Formula & Case & Method & Remark & log₁₀ of the net reaction rate per surface site (s⁻¹) at 150 °C, side reactions ignored & log₁₀ of the net reaction rate per surface site (s⁻¹) at 250 °C, side reactions ignored & log₁₀ of the net reaction rate per surface site (s⁻¹) at 350 °C, side reactions ignored & log₁₀ of the net reaction rate per surface site (s⁻¹) at 450 °C, side reactions ignored \\
\hline
model SiOCH: methylated a-SiO$_2$, 2.8 Si-CH$_3$ nm⁻², 1.4 OH nm⁻² & reaction O-H* + AlMe2(OiPr) → O-AlMe(OiPr)* + CH4 (AlMe2(OiPr) = isopropoxodimethylaluminium), 1.45 nm² periodic slab, gas held at 10 Pa & transition-state theory on ωB97M-V//r2SCAN+rVV10 & r2SCAN+rVV10 missed its lab check on sticking probabilities; one patch of a glass that a learned potential made; the slab may have a lower form; with estimated vibrations & 1.2 & 0.1 & -0.7 & -1.2 \\